Computed values

Formula & Space group & Theory & Result \\
\hline
Rh3ZrMg2 & P-3m1, no. 164 & r2SCAN & imaginary part of the interband dielectric function at 0.5 eV 29; imaginary part of the interband dielectric function at 0.75 eV 63; imaginary part of the interband dielectric function at 1 eV 42; imaginary part of the interband dielectric function at 1.25 eV 30; imaginary part of the interband dielectric function at 1.5 eV 24; imaginary part of the interband dielectric function at 2 eV 17 \\
Zr6Ge2Si & P-62m, no. 189 & r2SCAN & imaginary part of the interband dielectric function at 3 eV 14; imaginary part of the interband dielectric function at 5 eV 8.2 \\
Ca2Pt5InAl2 & P4/mbm & r2SCAN & imaginary part of the interband dielectric function at 0.5 eV 74; imaginary part of the interband dielectric function at 0.75 eV 49; imaginary part of the interband dielectric function at 1 eV 40; imaginary part of the interband dielectric function at 1.25 eV 29; imaginary part of the interband dielectric function at 1.5 eV 24; imaginary part of the interband dielectric function at 2 eV 15 \\
RhYCa & I4mm, no. 107 & r2SCAN+rVV10 & imaginary part of the interband dielectric function at 0.5 eV 48; imaginary part of the interband dielectric function at 0.75 eV 51; imaginary part of the interband dielectric function at 1 eV 31; imaginary part of the interband dielectric function at 1.25 eV 19; imaginary part of the interband dielectric function at 1.5 eV 16; imaginary part of the interband dielectric function at 2 eV 11 \\
Ru (ruthenium metal) & Fmm2, no. 42 & r2SCAN & imaginary part of the interband dielectric function at 3 eV 31; imaginary part of the interband dielectric function at 5 eV 7.1 \\
Mo11V & Immm, no. 71 & r2SCAN & imaginary part of the interband dielectric function at 0.5 eV 25; imaginary part of the interband dielectric function at 0.75 eV 20; imaginary part of the interband dielectric function at 1 eV 24; imaginary part of the interband dielectric function at 1.25 eV 26; imaginary part of the interband dielectric function at 1.5 eV 31; imaginary part of the interband dielectric function at 2 eV 30 \\
Ni5V4 & I4/mmm, no. 139 & r2SCAN & imaginary part of the interband dielectric function at 3 eV 23; imaginary part of the interband dielectric function at 5 eV 8.4 \\
IrNiMo & P2_1/m, no. 11 & r2SCAN & imaginary part of the interband dielectric function at 3 eV 31; imaginary part of the interband dielectric function at 5 eV 11 \\
Ba6Se3SCl2 & C2/m & r2SCAN+rVV10 & imaginary part of the interband dielectric function at 3 eV 0.13; imaginary part of the interband dielectric function at 5 eV 3.4 \\
Ti2InGa & P4/mmm & r2SCAN & imaginary part of the interband dielectric function at 0.5 eV 28; imaginary part of the interband dielectric function at 0.75 eV 18; imaginary part of the interband dielectric function at 1 eV 19; imaginary part of the interband dielectric function at 1.25 eV 22; imaginary part of the interband dielectric function at 1.5 eV 19; imaginary part of the interband dielectric function at 2 eV 17 \\
AuPtRhY & Pmmm, no. 47 & r2SCAN & imaginary part of the interband dielectric function at 0.5 eV 48; imaginary part of the interband dielectric function at 0.75 eV 16; imaginary part of the interband dielectric function at 1 eV 13; imaginary part of the interband dielectric function at 1.25 eV 19; imaginary part of the interband dielectric function at 1.5 eV 16; imaginary part of the interband dielectric function at 2 eV 27 \\
Bi4AgY2 & P-4m2, no. 115 & r2SCAN+rVV10 & imaginary part of the interband dielectric function at 3 eV 15; imaginary part of the interband dielectric function at 5 eV 6.1 \\
RuCo4Sc & F-43m, no. 216 & r2SCAN & imaginary part of the interband dielectric function at 3 eV 20; imaginary part of the interband dielectric function at 5 eV 8.4 \\
La4AsP3 & Cmmm & r2SCAN+rVV10 & imaginary part of the interband dielectric function at 0.5 eV 11; imaginary part of the interband dielectric function at 0.75 eV 10; imaginary part of the interband dielectric function at 1 eV 9.2; imaginary part of the interband dielectric function at 1.25 eV 8.5; imaginary part of the interband dielectric function at 1.5 eV 8.1; imaginary part of the interband dielectric function at 2 eV 8.2 \\
Rh5Mg3B2 & P4/mbm, no. 127 & r2SCAN & imaginary part of the interband dielectric function at 3 eV 10; imaginary part of the interband dielectric function at 5 eV 6.5 \\
CaRhCuGe2 & I-4m2 & r2SCAN & imaginary part of the interband dielectric function at 3 eV 10; imaginary part of the interband dielectric function at 5 eV 6.6 \\